Cu substituting for Se in free-standing monolayer 2H-WSe2
functional: r²SCAN+rVV10 with spin–orbit coupling
remark: such values missed their lab check
trap level E_t − E_v (0/+): 0.19 eV
trap depth E_c − E_t (0/+): 1.22 eV
charge-state transition energy E(+1/0) on the absolute vacuum scale: -4.90 eV
trap level E_t − E_v (-/0): 1.16 eV
trap depth E_c − E_t (-/0): 0.25 eV
charge-state transition energy E(0/-1) on the absolute vacuum scale: -3.92 eV

C_Se point defect in unsupported puckered 2D SnSe
functional: HSE06 hybrid DFT
remark: one charge is never the lowest in HSE06 (negative U); an unsure charge correction; such values missed their lab check
trap level E_t − E_v (2-/-): 0.93 eV
trap depth E_c − E_t (2-/-): 0.67 eV
charge-state transition energy E(-1/-2) on the absolute vacuum scale: -3.84 eV